Simulation summary

crystal	system	functional	remark	result
gaseous GaMe2(tBu)	name: (tert-butyl)dimethylgallium	ωB97M-V//ωB97X-D3(BJ)	the ion is at best metastable	gallium 4p content of the orbital containing the added electron in the relaxed negative ion 58 %; gallium 4s content of the orbital containing the added electron in the relaxed negative ion 14 %; carbon 2p content of the orbital containing the added electron in the relaxed negative ion 8 %; hydrogen 1s content of the orbital containing the added electron in the relaxed negative ion 8 %; contribution from outside the free atoms' occupied shells to the extra electron's orbital in the optimised anion 9 %; root-mean-square (RMS) radius of the orbital occupied by the extra electron in the geometry-optimized anion 2.3 angstrom
gaseous GaMe(NEt2)	name: (diethylamido)(methyl)gallium	ωB97M-V//ωB97X-D3(BJ)	-	gallium 4p content of the orbital containing the added electron in the relaxed negative ion 36 %; gallium 4s content of the orbital containing the added electron in the relaxed negative ion 33 %; carbon 2p content of the orbital containing the added electron in the relaxed negative ion 16 %; contribution from outside the free atoms' occupied shells to the extra electron's orbital in the optimised anion 5 %; root-mean-square (RMS) radius of the orbital occupied by the extra electron in the geometry-optimized anion 2.1 angstrom